With DD-PBE0 on HSE06 geometries, we obtain for a pair made of a vanadium atom occupying a Si lattice site and a vacancy on the C sublattice in 4H-silicon carbide (4H polytype, charge -2, spin 1/2, on the hexagonal site of C and the quasi-cubic site of Si, about Cs symmetry, nucleus: C with 4 Si at 1.88 to 1.91 Å, 2.85 Å from the atom with the most spin) an isotropic ¹³C hyperfine coupling a of -9.91 MHz, an axial ¹³C hyperfine coupling b (A∥ = a + 2b) of -0.61 MHz and a net spin on the atom (in its Voronoi cell) of -0.010 electrons.
With r2SCAN+rVV10, we obtain for the etch step (*Ge)(*GeH)(*Si)Si(OH) + H2O(g) + H2O(g) → (*Ge)(*Si)Si(OH)2 + *GeH2 + H2O(g) (H2O breaking the Si-Ge dimer bond, with a second H2O as the proton's relay) on Si0.5Ge0.5(100)-(2×1), with one H on each dimer atom (at the Si that starts bonded to O at 1.66, Si at 2.36, Ge at 2.40 and Ge at 2.46 Å, whose 2.46 Å bond breaks, 1.22 nm² cell) (remark: its k-points omit Γ, so the gap may be too wide; one random arrangement of the alloy; the saddle may be that of another motion) a calculated gap of the thin slab with its surface states (at the transition state) of 1.64 eV.
Calculations on P-3m1 HfS2 doped with 6.2×10^20 cm^-3 Nb on Hf sites (4.17% substitution) (bulk layered crystal, periodic array of neutral dopants, at the undoped r2SCAN+rVV10 lattice, site symmetry 2/m, no spin-orbit coupling) with TASK on r2SCAN+rVV10 geometries (remark: not checked against measurements; another form is close in energy, and other methods may prefer it) yield a calculated mean energy of the second-lowest majority-spin impurity band in the gap (above the valence band edge) of 1.54 eV, a calculated bottom of the second-lowest majority-spin impurity band in the gap (above the valence band edge) of 1.46 eV, a calculated top of the second-lowest majority-spin impurity band in the gap (above the valence band edge) of 1.59 eV, a filling of the second-lowest majority-spin impurity band in the gap of 0.0 %, a share on Nb of the second-lowest majority-spin impurity band in the gap of 61 % and a share on Nb's neighbors of the second-lowest majority-spin impurity band in the gap of 15 %.
Calculations on the band of the rock of CH3 bonded to N (mixed with the antisymmetric Hf-N stretch of N bonded to two C and Hf; the 4th highest in wavenumber of 4 such; 3 modes per cell) at the reacting site after the step C-H* + Hf(NMe2)4 → C-Hf(NMe2)3* + HNMe2 on diamond C(111):H surface (one H per top-layer C) (A_cell = 0.9 nm²) with r2SCAN+rVV10 (remark: the product may have lower forms) yield a share of the named motion in the band of 42 %.